Computed values

Crystal & Symmetry & Case & Theory & Remark & Result \\
\hline
LaAu2Si2 & I4/mmm & r2SCAN-optimized geometry & HSE06 + Boltzmann transport with a constant mean free path & the same calculation in r2SCAN missed its lab check & effective carrier density derived from the magnitude of the averaged Hall coefficient at 295 K 1.80 ×10²² cm⁻³; μH(295 K) per nm of mean free path 1.99 cm²/Vs \\
δ-TaN & - & r2SCAN-optimized geometry & PBEsol + Boltzmann transport with a constant mean free path & the same calculation in r2SCAN missed its lab check; the lattice has imaginary phonons at 295 K in one or more functionals & effective carrier density derived from the magnitude of the averaged Hall coefficient at 295 K 13.6 ×10²² cm⁻³; μH(295 K) per nm of mean free path 0.994 cm²/Vs \\
K3Au5Pb & Imma & r2SCAN structure, axes a < c < b & r²SCAN + Boltzmann transport with a constant mean free path & this method missed its lab check; so anisotropic that a polycrystal's value can lie far from the mean & effective carrier density derived from the magnitude of the averaged Hall coefficient at 295 K 0.226 ×10²² cm⁻³; μH(295 K) per nm of mean free path 6.22 cm²/Vs \\
AlTi4N3 & P6_3/mmc & r2SCAN-optimized geometry & r²SCAN + Boltzmann transport with a constant mean free path & this method missed its lab check; the bands' parts of the mean Hall coefficient nearly cancel, so unequal scattering could change even its sign & effective carrier density derived from the magnitude of the averaged Hall coefficient at 295 K 1.72 ×10²² cm⁻³; μH(295 K) per nm of mean free path 0.685 cm²/Vs \\
HfGeTe & P4/nmm & r2SCAN structure & PBEsol + Boltzmann transport with a constant mean free path & the same calculation in r2SCAN missed its lab check; so anisotropic that a polycrystal's value can lie far from the mean & effective carrier density derived from the magnitude of the averaged Hall coefficient at 295 K 0.678 ×10²² cm⁻³; μH(295 K) per nm of mean free path 3.05 cm²/Vs \\
Heusler Cu2ZrAl & Fm-3m & r2SCAN structure & LAK + Boltzmann transport with a constant mean free path & the same calculation in r2SCAN missed its lab check & effective carrier density derived from the magnitude of the averaged Hall coefficient at 295 K 3.19 ×10²² cm⁻³; μH(295 K) per nm of mean free path 1.57 cm²/Vs \\
ScIrGe & Pnma & structure optimized with r2SCAN, axes chosen so that c > a > b & HSE06 + Boltzmann transport with a constant mean free path & the same calculation in r2SCAN missed its lab check; its Fermi surface is small, so slight doping could change this greatly; the mean Hall coefficient's sign depends on the scattering that is assumed & effective carrier density derived from the magnitude of the averaged Hall coefficient at 295 K 0.853 ×10²² cm⁻³; μH(295 K) per nm of mean free path 0.455 cm²/Vs \\
fluorite-type CoSi2 & - & r2SCAN-optimized geometry & PBEsol + Boltzmann transport with a constant mean free path & the same calculation in r2SCAN missed its lab check & effective carrier density derived from the magnitude of the averaged Hall coefficient at 295 K 2.82 ×10²² cm⁻³; μH(295 K) per nm of mean free path 2.40 cm²/Vs \\
LaIr3Ge2 & P6/mmm & r2SCAN-optimized geometry & PBEsol + Boltzmann transport with a constant mean free path & the same calculation in r2SCAN missed its lab check; so anisotropic that a polycrystal's value can lie far from the mean & effective carrier density derived from the magnitude of the averaged Hall coefficient at 295 K 2.94 ×10²² cm⁻³; μH(295 K) per nm of mean free path 1.31 cm²/Vs \\
LiRh3 & Imm2 & at the r2SCAN equilibrium geometry, lattice constants ordered a < c < b & r²SCAN + spin-orbit coupling + Boltzmann transport with a constant mean free path & the same calculation in r2SCAN missed its lab check; so anisotropic that a polycrystal's value can lie far from the mean & effective carrier density derived from the magnitude of the averaged Hall coefficient at 295 K 6.93 ×10²² cm⁻³; μH(295 K) per nm of mean free path 1.36 cm²/Vs \\
C15 TaV2 & Fd-3m & r2SCAN structure & r²SCAN + Boltzmann transport with a constant mean free path & this method missed its lab check & effective carrier density derived from the magnitude of the averaged Hall coefficient at 295 K 2.22 ×10²² cm⁻³; μH(295 K) per nm of mean free path 2.97 cm²/Vs \\
PbNb3S6 & P63/mcm & r2SCAN structure & LAK + Boltzmann transport with a constant mean free path & the same calculation in r2SCAN missed its lab check; so anisotropic that a polycrystal's value can lie far from the mean; numerically unsure, as it hardly conducts in one direction & effective carrier density derived from the magnitude of the averaged Hall coefficient at 295 K 0.564 ×10²² cm⁻³ \\
Lu5Ge3 & P6_3/mcm & r2SCAN-optimized geometry & LAK + Boltzmann transport with a constant mean free path & the same calculation in r2SCAN missed its lab check & effective carrier density derived from the magnitude of the averaged Hall coefficient at 295 K 0.540 ×10²² cm⁻³; μH(295 K) per nm of mean free path 3.10 cm²/Vs \\
Mo3S3Br & R-3 & r2SCAN structure & LAK + Boltzmann transport with a constant mean free path & the same calculation in r2SCAN missed its lab check & effective carrier density derived from the magnitude of the averaged Hall coefficient at 295 K 2.91 ×10²² cm⁻³; μH(295 K) per nm of mean free path 0.573 cm²/Vs \\
La6Pd13Zn4 & Im-3m & r2SCAN-optimized geometry & HSE06 + Boltzmann transport with a constant mean free path & the same calculation in r2SCAN missed its lab check & effective carrier density derived from the magnitude of the averaged Hall coefficient at 295 K 3.50 ×10²² cm⁻³; μH(295 K) per nm of mean free path 0.653 cm²/Vs \\
BaPdSn3 & I4mm & r2SCAN-optimized geometry & LAK + Boltzmann transport with a constant mean free path & the same calculation in r2SCAN missed its lab check & effective carrier density derived from the magnitude of the averaged Hall coefficient at 295 K 3.79 ×10²² cm⁻³; μH(295 K) per nm of mean free path 0.833 cm²/Vs \\
fluorite-type ScH2 & Fm-3m & r2SCAN-optimized geometry & PBEsol + Boltzmann transport with a constant mean free path & the same calculation in r2SCAN missed its lab check & effective carrier density derived from the magnitude of the averaged Hall coefficient at 295 K 22.2 ×10²² cm⁻³; μH(295 K) per nm of mean free path 0.223 cm²/Vs \\
PtPb3Bi & P4_2/mnm & r2SCAN-optimized geometry & r²SCAN + spin-orbit coupling + Boltzmann transport with a constant mean free path & the same calculation in r2SCAN missed its lab check; without dispersion, so weakly bound layers or chains may lie too far apart; the mean Hall coefficient's sign depends on the scattering that is assumed & effective carrier density derived from the magnitude of the averaged Hall coefficient at 295 K 2.94 ×10²² cm⁻³; μH(295 K) per nm of mean free path 0.776 cm²/Vs \\
L12 Al3Sc & - & r2SCAN-optimized geometry & LAK + Boltzmann transport with a constant mean free path & the same calculation in r2SCAN missed its lab check & effective carrier density derived from the magnitude of the averaged Hall coefficient at 295 K 27.0 ×10²² cm⁻³; μH(295 K) per nm of mean free path 0.175 cm²/Vs \\
Li2Pd3B & P4_332 & r2SCAN-optimized geometry & r²SCAN + Boltzmann transport with a constant mean free path & this method missed its lab check & effective carrier density derived from the magnitude of the averaged Hall coefficient at 295 K 0.971 ×10²² cm⁻³; μH(295 K) per nm of mean free path 2.79 cm²/Vs \\
LuNiSi2 & Cmcm & at the r2SCAN equilibrium geometry, lattice constants ordered a < c < b & LAK + Boltzmann transport with a constant mean free path & the same calculation in r2SCAN missed its lab check & effective carrier density derived from the magnitude of the averaged Hall coefficient at 295 K 3.57 ×10²² cm⁻³; μH(295 K) per nm of mean free path 1.23 cm²/Vs \\
IrO2 & P42/mnm & r2SCAN structure & r²SCAN + Boltzmann transport with a constant mean free path & this method missed its lab check & effective carrier density derived from the magnitude of the averaged Hall coefficient at 295 K 8.08 ×10²² cm⁻³; μH(295 K) per nm of mean free path 0.646 cm²/Vs \\
D023-ZrGa3 & - & r2SCAN-optimized geometry & HSE06 + Boltzmann transport with a constant mean free path & the same calculation in r2SCAN missed its lab check; so anisotropic that a polycrystal's value can lie far from the mean & effective carrier density derived from the magnitude of the averaged Hall coefficient at 295 K 6.64 ×10²² cm⁻³; μH(295 K) per nm of mean free path 0.506 cm²/Vs \\
TaPt3 & P2_1/m & r2SCAN-optimized geometry with lattice parameters a < b < c & r²SCAN + spin-orbit coupling + Boltzmann transport with a constant mean free path & the same calculation in r2SCAN missed its lab check; so anisotropic that a polycrystal's value can lie far from the mean & effective carrier density derived from the magnitude of the averaged Hall coefficient at 295 K 1.28 ×10²² cm⁻³; μH(295 K) per nm of mean free path 1.55 cm²/Vs \\
pyrite-type RhTe2 & - & r2SCAN-optimized geometry & LAK + Boltzmann transport with a constant mean free path & the same calculation in r2SCAN missed its lab check & effective carrier density derived from the magnitude of the averaged Hall coefficient at 295 K 3.49 ×10²² cm⁻³; μH(295 K) per nm of mean free path 1.18 cm²/Vs \\
Re3P4 & C2/m & crystal structure from r²SCAN, cell edges b, c, a in order of increasing length & PBEsol + Boltzmann transport with a constant mean free path & the same calculation in r2SCAN missed its lab check; the mean Hall coefficient's sign depends on the scattering that is assumed; so anisotropic that a polycrystal's value can lie far from the mean & effective carrier density derived from the magnitude of the averaged Hall coefficient at 295 K 4.54 ×10²² cm⁻³; μH(295 K) per nm of mean free path 0.738 cm²/Vs \\
Cr3Si-type Nb3Si & - & r2SCAN-optimized geometry & r²SCAN + Boltzmann transport with a constant mean free path & this method missed its lab check; the lattice has imaginary phonons at 295 K in one or more functionals & effective carrier density derived from the magnitude of the averaged Hall coefficient at 295 K 3.77 ×10²² cm⁻³; μH(295 K) per nm of mean free path 1.77 cm²/Vs \\
LiBi & P4/mmm & r2SCAN-optimized geometry & r²SCAN + Boltzmann transport with a constant mean free path & this method missed its lab check; so anisotropic that a polycrystal's value can lie far from the mean & effective carrier density derived from the magnitude of the averaged Hall coefficient at 295 K 7.23 ×10²² cm⁻³; μH(295 K) per nm of mean free path 0.855 cm²/Vs \\
LaNi2Si & R-3m & r2SCAN-optimized geometry & r²SCAN + spin-orbit coupling + Boltzmann transport with a constant mean free path & the same calculation in r2SCAN missed its lab check; so anisotropic that a polycrystal's value can lie far from the mean & effective carrier density derived from the magnitude of the averaged Hall coefficient at 295 K 2.35 ×10²² cm⁻³; μH(295 K) per nm of mean free path 2.25 cm²/Vs \\
ReBe2 & P63/mmc & r2SCAN structure & PBEsol + Boltzmann transport with a constant mean free path & the same calculation in r2SCAN missed its lab check & effective carrier density derived from the magnitude of the averaged Hall coefficient at 295 K 9.00 ×10²² cm⁻³; μH(295 K) per nm of mean free path 0.725 cm²/Vs \\
hcp Tl & - & r2SCAN-optimized geometry & HSE06 + Boltzmann transport with a constant mean free path & the same calculation in r2SCAN missed its lab check & effective carrier density derived from the magnitude of the averaged Hall coefficient at 295 K 4.21 ×10²² cm⁻³; μH(295 K) per nm of mean free path 1.34 cm²/Vs \\
ScPd & Pm-3m & r2SCAN-optimized geometry & HSE06 + Boltzmann transport with a constant mean free path & the same calculation in r2SCAN missed its lab check & effective carrier density derived from the magnitude of the averaged Hall coefficient at 295 K 15.5 ×10²² cm⁻³; μH(295 K) per nm of mean free path 0.515 cm²/Vs \\